Simulation summary

With r2SCAN+SOC, we obtain for a (11-20) slab of Ta2NbWC3 (R3m) (7.7 Å film) a calculated band gap E_g of 0.00 eV.
With HSE06, we obtain for a (100) slab of φ-AgIn2 (13.6 Å film) (remark: doubtful: it includes the strain energy of another functional's geometry) a surface energy of 0.66 J/m^2.
Calculations on the (100) surface of KNOF2 (Pnma) (6.9 Å film) with PBEsol yield an IP of 6.50 eV.
With SOGGA, we obtain for Zr2AlSi2 (P-1) a near-Fermi-level density of states (DOS, window half-width ≈ 0.4 eV) of 0.446 states/eV per atom.
Calculations on Sn substituting for Pt in orthorhombic PtSi (Pnma) (1 in 16) with r2SCAN yield a ΔE_sub of 4.31 eV.
Calculations on ordered Ba0.5Sr0.5Ge2Sb2 (P2/m) with SevenNet-0 (machine-learned potential) yield a ΔE_f of -0.30 eV atom⁻¹.
With r2SCAN, we obtain for neutral antisite germanium on the copper sublattice (Ge_{Cu}) (4-fold site) in La2Cu3PtGe4 (P-4m2) (30-atom cell) a near-Fermi-level density of states (DOS, window half-width ≈ 0.4 eV) of 0.349 states/eV per atom.
Calculations on a tin substitutional on titanium (Sn_{Ti}) (16-fold site) in eta-carbide-type Ti4Cu2O (1 in 16) with PBEsol yield a near-Fermi-level density of states (DOS, window half-width ≈ 0.4 eV) of 0.816 states/eV per atom, a net μ_spin per cell of 0.000 μ_B and a largest on-site spin moment of 0.000 μ_B.
With PBEsol, we obtain for InGa5Sb6 (P1) a calculated highest occupied to lowest unoccupied eigenvalue gap of 0.000 eV.
With r2SCAN, we obtain for RuCu8Al3 (P3m1) a ΔE_f of -0.18 eV atom⁻¹.
With rVV10, we obtain for an arsenic substitutional on selenium (As_{Se}) (site 2 of 3) in PdNb2Se6 (C2/m) (1 in 30) a near-Fermi-level density of states (DOS, window half-width ≈ 0.4 eV) of 0.291 states/eV per atom.
With HSE06, we obtain for the (001) surface of CaZnP (C2/m) (6.3 Å film) a calculated band gap E_g of 1.43 eV.